Computed values

Calculations on BiBaLiICl₅ (P1) with LDA (remark: doubtful: it includes the strain energy of another functional's geometry) yield an enthalpy of mixing ΔH_mix from the P312 end members LiBaBiCl₆ and LiBaBiI₆ of -11.91 meV/atom.

Calculations on BiBaLiI₃Cl₃ (P1) with PBEsol (remark: doubtful: the cell and its end members may not have kept one structure) yield an enthalpy of mixing ΔH_mix from the P312 end members LiBaBiCl₆ and LiBaBiI₆ of -8.58 meV/atom.